Simulation summary

Calculations on W substituting for Ni (site 1 of 2) in La4Ni3O8 (I4/mmm) (1 in 6) with DFT-PBEsol yield a N(E) within ~0.4 eV of E$_F$ of 0.284 states/eV per atom, a near-E$_F$ spin polarization of -23.22 % and a total magnetic moment per cell of 1.742 Bohr magnetons.
With hybrid DFT (HSE06), we obtain for the (11-20) surface of HgZnO2 (R-3m) (4.8 Å film) a specific surface energy of 0.37 J m⁻².
Calculations on Bi$_3$SbGa$_2$Te$_9$ (Cm, No. 8) with DFT (r2SCAN) yield a calculated minimum direct band gap of 0.585 eV.
With OFR2, we obtain for V4Se3S5 (Cm) a net magnetic moment μ of 0.31 μB/atom.
With hybrid DFT (HSE06), we obtain for Cd on the Ga site (CdGa) in LaPdGaAl (R3m, No. 160) (on 1 of 8 sublattice sites) (remark: doubtful: it includes the strain energy of another functional's geometry) a substitution energy E$_{sub}$ of 1.04 eV.
With MACE-MPA-0 (machine-learned potential), we obtain for Ca$_2$Zn$_3$Al (Cm, No. 8) a G$_{Hill}$ of 24.70 GPa, an isotropic Young's modulus in the Voigt–Reuss–Hill (VRH) scheme of 62.52 GPa, a Poisson's ratio (Hill) of 0.265, a polycrystalline longitudinal elastic wave velocity v$_l$ of 4.462 km/s, a shear sound speed (polycrystalline) of 2.522 km/s and a Θ$_D$ (elastic) of 299.8 K.
With DFT (r2SCAN), we obtain for a neutral La vacancy defect (VLa) in La$_2$NiZnO$_6$ (C2/m, No. 12) (40 atoms per supercell) an average nearest-neighbor outward relaxation at the defect site of 0.220 angstrom and a largest host-atom relaxation distance of 0.254 angstrom.
Calculations on the (0001) surface of Ag5Al2 (R-3m) (15.8 Å film) with DFT-PBEsol yield a calculated E$_{gap}$ of 0.00 eV.
With DFT (r2SCAN), we obtain for neutral interstitial C ($\mathrm{C_{i}}$) in HfFeB$_4$ (Cmmm, No. 65) (24 atoms per supercell) a N(E) within ~0.4 eV of E$_F$ of 0.337 states/eV per atom.
With DFT-PBEsol, we obtain for ZrAuZn$_2$ (F$\bar{4}$3m, No. 216) a lowest ω$_{opt}$(Γ) (< 0 if imaginary) of 116.6 cm-1.
With HSE12s, we obtain for a neutral Si vacancy defect (VSi) (site 5 of 5) in Si$_5$C (Cmc2$_1$, No. 36) (60 atoms per supercell) (remark: doubtful: the average over energy may be far from the value at the Fermi level itself, and can even change the other way) a N(E) within ~0.4 eV of E$_F$ of 0.029 states/eV per atom.
Calculations on a neutral W vacancy defect (VW) (site 1 of 2) in WIr$_2$Rh (Amm2, No. 38) (32 atoms per supercell) with r2SCAN+SOC yield a N(E) within ~0.4 eV of E$_F$ of 0.582 states/eV per atom.